Formula	Space group	System	Theory	Result
Ni5Ge2Si	I4/mmm, tetragonal	-	r²SCAN	volumetric mass density 7.34 g cm⁻³; energy relative to competing phases 260 meV/atom; atomisation energy per atom 4.57 eV atom⁻¹; DOS at E_F 0.63 per eV per atom
ordered ZnSn0.5Si0.5N2	Pc, monoclinic	-	r2SCAN+rVV10	volumetric mass density 5.92 g cm⁻³; energy relative to competing phases 11 meV/atom; atomisation energy per atom 4.43 eV atom⁻¹
B6O3N4	P-62m	-	r²SCAN	G-modulus 59 GPa; E 141 GPa
CoIr	R-3m	-	r²SCAN	net spin moment 0.0 Bohr magnetons per atom
Ni2Cu2Zn3Ge	Pmmn	-	r2SCAN+rVV10	V/N 12 A^3/atom
ZnAlSbTe	Pca21	-	r2SCAN+rVV10	net spin moment 0.0 Bohr magnetons per atom
ordered Na0.5Li0.5GdSi2N4	Pca21, orthorhombic	(101) slab	r²SCAN	surface energy σ 1.7 J/m²
Ni2Mn2Th5N9	Immm, orthorhombic	(110) slab	r2SCAN+rVV10	surface energy σ 1.8 J/m²
Sr2Zr5N8	C2/m, monoclinic	-	r²SCAN	V/N 15 A^3/atom
Sc8SbO4(AsO4)7	I-42m	neutral O vacancy, O-rich	r²SCAN	E_f 1.8 eV
HfZr2Si	P42/n, tetragonal	(201) slab	r²SCAN	surface energy σ 2.1 J/m²
Be2B2O5	Fdd2, orthorhombic	-	r²SCAN	calculated band gap 6.2 eV
MnTiO4	P-421m	start: r²SCAN	spin-polarised G0W0 from r2SCAN	energy separation from the CBM up to the lowest empty d state in one-shot GW on r2SCAN 0.00 eV
Th5Be4Ga2Si5	P3m1, trigonal	-	r²SCAN	net spin moment 0.0 Bohr magnetons per atom
Cu2ZnGeO4	P2/c, monoclinic	(001) slab	r²SCAN	valence band maximum below the vacuum level 4.9 eV
ordered BaZr0.75Ti0.25O3	P4/mmm, tetragonal	-	r²SCAN	net spin moment 0.0 Bohr magnetons per atom